Computed values

Task: estimate the PBEsol+D3(BJ) result for HgZnS₂ (P3m1).
Answer: mean electron mass 0.07 m_e

Q: What does r2SCAN+rVV10 give for GeBi₂Te₄ (R3m) (remark: doubtful)?
A: The mean electron mass is 0.13 m_e.

Q: What does r2SCAN meta-GGA give for RbSn4P3O12 (F-43c)?
A: The mean electron mass is 1.19 m_e.

Task: estimate the DFT (PBEsol) result for HgZnSnSeS3 (P1).
Answer: mean electron mass 0.15 m_e

Q: What does PBE+D3(BJ) give for In₂GaAl₂As₅ (R3m)?
A: The mean electron mass is 0.05 m_e.

Q: What does r2SCAN+D3(BJ) give for Sb₂Se₂Te (R-3m)?
A: The mean electron mass is 0.11 m_e.

Q: What does DFT (PBE) give for CsRb2Sn3Br9 (P-3m1)?
A: The mean electron mass is 0.13 m_e.

Task: estimate the DFT (PBEsol) result for Sc₂Al₃In₃O₁₂ (R3).
Answer: mean electron mass 0.34 m_e

Q: What does DFT (PBE) give for LaGe₂TaO₈ (I-4m2)?
A: The mean electron mass is 0.41 m_e.

Task: estimate the rev-vdW-DF2 result for a 2D sheet of W₄SSe₇ (Cm) (2-layer).
Answer: mean electron mass 0.64 m_e

Task: estimate the TPSS result for a 2D sheet of CdTeMoO₆ (P-42₁m) (1L).
Answer: mean electron mass 1.09 m_e

Task: estimate the PBE+D3 result for a 2D sheet of InGaSSe (R3m) (3-layer).
Answer: mean electron mass 0.17 m_e

Q: What does DFT-LDA give for Zn₂GeSiN₄ (Pc)?
A: The mean electron mass is 0.25 m_e.

Task: estimate the AM05 result for Hf₂ZrGeSi₂N₈ (C2).
Answer: mean electron mass 0.63 m_e

Task: estimate the rSCAN result for Sn₂SSe₃ (C2/m) (remark: doubtful).
Answer: mean electron mass 0.30 m_e

Task: estimate the optB88-vdW result for a 2D sheet of HfSSe (P2/m) (2-layer).
Answer: mean electron mass 0.33 m_e